Calculated properties

- hexagonal WC in P-6m2, (10-10) surface: DFT-r2SCAN surface energy 3.96 J/m²; vs measured: WC (P-6m2): mean surface energy 2.8 J/m²